{"compound": "methylated amorphous SiO2 with 2.8 Si-CH3/nm² and 1.4 OH/nm² (model of SiOCH)", "system": "reaction O-H* + CoCp(CO)2 → O-Co(CO)2* + CpH (CoCp(CO)2 = dicarbonyl(cyclopentadienyl)cobalt) at a full inhibitor layer of bis(dimethylamino)dimethylsilane (bound by SiMe2(NMe2)2 + H* → SiC4H12N* + C2H7N; 0.7 per nm²), 1.45 nm² supercell", "method": "rev-vdW-DF2//r2SCAN+rVV10", "remark": "not checked against measurements; one patch of a glass that a learned potential made; the slab may have a lower form", "transition-state energy (relative to the separated reactants) [eV]": 1.51, "activation barrier (from the adsorbed state) [eV]": 2.02, "shift of the transition-state energy by the inhibitor (inhibited less uninhibited surface, each at its best site) [eV]": 0.39, "reaction energy (from the separated reactants to the adsorbed products) [eV]": 1.08, "reaction energy (from the separated reactants to the separated products) [eV]": 2.06}
{"compound": "amorphous HfO2 with 6.7 OH per nm²", "system": "reaction [C4H10O3P]H* + Hf(NMe2)4 → [C4H10O3P]Hf(NMe2)3* + HNMe2 (Hf(NMe2)4 = tetrakis(dimethylamido)hafnium) at a full inhibitor layer of butylphosphonic acid (bound by BuPO3H2 + OH* → PC4H10O3* + H2O; 3.3 per nm²), 1.19 nm² cell", "method": "r2SCAN+rVV10", "remark": "not checked against measurements; from a constrained structure, not a true saddle; one patch of a glass that a learned potential made; the top may be a constrained point on the way into the layer", "transition-state energy (relative to the separated reactants) [eV]": -0.52}
{"compound": "amorphous Al2O3 surface with an OH density of 7.2 nm⁻²", "system": "reaction O-H* + AlMe3 → O-AlMe2* + CH4 (AlMe3 = trimethylaluminium) at a full inhibitor layer of bis(dimethylamino)dimethylsilane (bound by SiMe2(NMe2)2 + H* → SiC4H12N* + C2H7N; 1.8 per nm²), less one molecule per cell,, 1.11 nm² supercell", "method": "HSE06-D3(BJ)//r2SCAN+rVV10", "remark": "not checked against measurements; one patch of a glass that a learned potential made; the slab has a lower form", "transition-state energy (relative to the separated reactants) [eV]": -1.01, "activation barrier (from the adsorbed state) [eV]": 0.83, "shift of the transition-state energy by the inhibitor (inhibited less uninhibited surface, each at its best site) [eV]": 0.43, "reaction energy (from the separated reactants to the adsorbed products) [eV]": -3.06, "reaction energy (from the separated reactants to the separated products) [eV]": -2.77}
{"compound": "a-Si3N4 with 4.3 NH2/nm² and 4.3 NH/nm²", "system": "reaction [C2HN3]H* + RuO4 → [C2HN3]ORuO2(OH)* at a full inhibitor layer of 1,2,4-triazole (bound by triazole + NH2* → C2H2N3* + NH3; 3.4 per nm²), less one molecule per cell,, 1.16 nm² supercell", "method": "rev-vdW-DF2//r2SCAN+rVV10", "remark": "not checked against measurements; its edge-sharing tetrahedra may be unusually reactive; one patch of a glass that a learned potential made; the slab has a lower form", "transition-state energy (relative to the separated reactants) [eV]": 0.61, "activation barrier (from the adsorbed state) [eV]": 1.13, "reaction energy (from the separated reactants to the adsorbed products) [eV]": -1.19}